Calculated properties

Q: What does ωB97X-D3(BJ) give for gaseous TaCl5(AsH3) (name: (arsine)pentachlorotantalum)?
A: The θ_max(Cl–Ta–Cl) is 162 degrees.